Computed values

CuTeCl5 [P4/n]
functional: perturbation theory (r²SCAN+U)
AMSET input high-frequency relative permittivity: 4.8